Computed values

hybrid DFT (HSE06) predicts that Ge_Ga (site 2 of 3) in Ga3InSb4 (Pm, No. 6) (1 in every 12 substituted) (remark: doubtful) has a substitution energy of 1.4 eV.
PET-OMat-S (machine-learned potential) gives a neutral B vacancy in Mg2Ir5ZnB2 (P4/mbm) (40-atom cell, from the pure elements) a formation energy E_f of 2.2 eV.
r²SCAN+rVV10 gives the (10-10) surface of wurtzite LiBr (thickness t = 10.7 Å) an ionization energy of 7.4 eV.
MACE-MPA-0 (machine-learned potential) predicts that ScTa2Ga4 (I4/mmm) has a frequency of the lowest Γ-point optical mode (negative values denote imaginary frequencies) of 49.25 1/cm.
r²SCAN+rVV10 gives Ge_Sb in Mn2La3Sb3O14 (R-3m, No. 166) (1 in every 6 substituted) a total spin magnetic moment of the cell of 19 Bohr magnetons and a largest on-site spin moment of 4.215 Bohr magnetons.
DFT-LDA gives the (10-10) surface of IrSc6As2 (P-62m, No. 189) (thickness t = 6.3 Å) a computed bandgap energy of 0.0 eV.
rev-vdW-DF2 gives TaSe2 (C2/m, No. 12) a N(E) within ~0.4 eV of E_F of 0.513 states/eV per atom.
hybrid DFT (HSE06) predicts that Ca2KCsSb2 (P4mm, No. 99) (remark: doubtful) has an electron band mass of 0.24 m₀.
TM predicts that K_Y in AlB2-type YB2 (P6/mmm, No. 191) (1 in every 8 substituted) (remark: doubtful: it includes the strain energy of another functional's geometry) has a substitution energy of 5.6 eV.
PET-OMat-S (machine-learned potential) gives AuCsSe2S (C2/c, No. 15) a ΔH_f of -0.5 eV atom⁻¹.
hybrid DFT (HSE06) predicts that neutral V_Mo in Mo4TaSi3 (C2/c, No. 15) (relative to the pure elements, supercell of 32 atoms) (remark: doubtful: it includes the strain energy of another functional's geometry) has a formation energy E_f of 2.5 eV.
DFT (PBEsol) predicts that the (100) surface of AuNbHf (P4/nmm, No. 129) (thickness t = 6.8 Å) has a WF of 3.8 eV.